Computed values

Nb2WZn (space group P4/mmm) / PET-OMat-S (machine-learned potential) / B0 172 GPa